Simulation summary

formula; space group; case; theory; remark; result
Al3PAsSb (010); #44; 8.2 Å film; HSE06; -; conduction band minimum below the vacuum level 4.0 eV
niobium tungsten sulfide (NbWS4); #6; sheet, 4 layers; PBE+D3(BJ); -; "mean nearest-neighbour distance 2.419 Å; thickness between the outermost atoms 20.89 Å; mean interlayer distance 5.907 Å"
indium lithium oxide (InLiO); #123; Co_{Li}, 25% Co; LDA; -; "net spin magnetization integrated over the cell 1.008 Bohr magnetons; maximum local spin moment 0.930 Bohr magnetons"
magnesium zinc oxide (MgZn2O3); #44; Vac_{O}^{×} (site 1 of 3), under +1% of biaxial strain in the (100) plane ({110} on the underlying cubic axes), 30-atom cell; PBEsol; -; "mean outward displacement of first-shell atoms from the defect site -0.205 Å; largest displacement magnitude among host-lattice atoms 0.222 Å"
Pb2TeS (11-20); #166; 6.7 Å film; PBE; -; "mean nearest-neighbour distance 2.968 Å; film thickness t from the outermost nuclear positions 4.749 Å; smallest interatomic separation 2.849 Å"
ZrGa2-type TiAl2 (100); -; 9.8 Å film; PET-MAD-S 1.6 (machine-learned potential); -; surface energy 1.9 J/m2
HfTiGe2Si2; #5; -; MACE-MPA-0 (machine-learned potential); -; average volume per atom 16 Å³/atom
orthorhombic PtSi (001); #62; 5.9 Å film; PBEsol; -; surface energy 1.7 J/m2
intermetallic SrMg (110); #221; 17.8 Å film; LDA; doubtful: it includes the strain energy of another functional's geometry; surface energy 0.6 J/m2
scandium indium aluminum nitride (ScInAl2N4); #160; -; HSE06; -; "calculated width of the largest electronic gap close to EF 2.741 eV; calculated highest occupied to lowest unoccupied eigenvalue gap 2.741 eV"
3R-ZrCl2; #160; sheet, 5 layers; LDA; doubtful; E_vac − E_VBM 4.1 eV
MoSi2-type Ti2Pd; I4/mmm; (100) surface, 7.7 Å film; PBEsol; -; surface energy 2.4 J/m2